Computed values

## amorphous HfO2 surface with an OH density of 6.7 nm⁻², reaction O-H* + Hf(NMe2)4 → O-Hf(NMe2)3* + HNMe2 (Hf(NMe2)4 = tetrakis(dimethylamido)hafnium) at a full inhibitor layer of FC6H4NH2 (bound by FC6H4NH2 + OH* → C6H5NF* + H2O; 3.3 per nm²), at a gas pressure of 10 Pa, in a 1.19 nm² simulation cell
transition-state theory on rev-vdW-DF2//r2SCAN+rVV10 results
remark: not checked against measurements; a surface atom is drawn up, over an unknown barrier; from a constrained structure, not a true saddle; one patch of a glass that a learned potential made; the inhibitors move aside, over an unknown barrier; with estimated vibrations
log10 of the site-normalized net reaction rate in s⁻¹ at 150 °C, with competing channels neglected: -13.2
log10 of the site-normalized net reaction rate in s⁻¹ at 250 °C, with competing channels neglected: -11.7
log10 of the site-normalized net reaction rate in s⁻¹ at 350 °C, with competing channels neglected: -10.7

## dried amorphous SiO2, with strained, exposed Si and 1.4 free OH per nm², reaction O-H* + Hf(MeCp)2Me(OMe) → O-Hf(MeCp)2Me* + MeOH (Hf(MeCp)2Me(OMe) = methoxo(methyl)bis(methylcyclopentadienyl)hafnium), 1.45 nm² cell, gas at 10 Pa
transition-state theory on HSE06-D3(BJ)//r2SCAN+rVV10 results
remark: r2SCAN+rVV10 missed its lab check on sticking probabilities; one patch of a glass that a learned potential made; the slab has a lower form; with estimated vibrations
log10 of the site-normalized net reaction rate in s⁻¹ at 150 °C, with competing channels neglected: -3.7
log10 of the site-normalized net reaction rate in s⁻¹ at 250 °C, with competing channels neglected: -0.6
log10 of the site-normalized net reaction rate in s⁻¹ at 350 °C, with competing channels neglected: 0.4
log10 of the site-normalized net reaction rate in s⁻¹ at 450 °C, with competing channels neglected: -0.3

## TiN(111) capped by 1 ML O in the next-layer N positions, with one in three O bearing H, reaction O-H* + HfCl4 → O-HfCl3* + HCl at a full inhibitor layer of 3-hexyne (bound by hexyne + H* → C6H11*; 3.1 per nm²), less one molecule per cell,, at a gas pressure of 10 Pa, in a 1.62 nm² simulation cell
transition-state theory on rev-vdW-DF2//r2SCAN+rVV10 results
remark: not checked against measurements; the top may be a constrained point on the way into the layer; with estimated vibrations
log10 of the site-normalized net reaction rate in s⁻¹ at 150 °C, with competing channels neglected: -4.0
log10 of the site-normalized net reaction rate in s⁻¹ at 250 °C, with competing channels neglected: -3.5
log10 of the site-normalized net reaction rate in s⁻¹ at 350 °C, with competing channels neglected: -3.2

## clean Cu(111) surface, reaction CoCp(CO)2 → Co(CO)2* + C5H5* (CoCp(CO)2 = dicarbonyl(cyclopentadienyl)cobalt) at a full inhibitor layer of butanethiol (bound by BuSH → C4H9S* + ½ H2; 6.1 per nm²), at a gas pressure of 10 Pa, in a 1.48 nm² simulation cell
transition-state theory on r2SCAN+rVV10 results
remark: not checked against measurements; a structure isn't fully relaxed; from a constrained structure, not a true saddle; the final products' energy is unknown; the inhibitors move aside, over an unknown barrier; with estimated vibrations
log10 of the site-normalized net reaction rate in s⁻¹ at 150 °C, with competing channels neglected: -70.7
log10 of the site-normalized net reaction rate in s⁻¹ at 250 °C, with competing channels neglected: -57.4
log10 of the site-normalized net reaction rate in s⁻¹ at 350 °C, with competing channels neglected: -48.2

## bare W(110), reaction [C6H6N]* + HfCl4 → Cl* + [C6H6N]HfCl3* at a full inhibitor layer of aniline (bound by aniline → C6H6N* + ½ H2; 2.7 per nm²), 1.48 nm² cell, gas at 10 Pa
transition-state theory on r2SCAN+rVV10 results
remark: not checked against measurements; from a constrained structure, not a true saddle; the product can fall back, so it assumes a further step that takes 1 s; with estimated vibrations
log10 of the site-normalized net reaction rate in s⁻¹ at 150 °C, with competing channels neglected: 0.8
log10 of the site-normalized net reaction rate in s⁻¹ at 250 °C, with competing channels neglected: -2.1
log10 of the site-normalized net reaction rate in s⁻¹ at 350 °C, with competing channels neglected: -3.9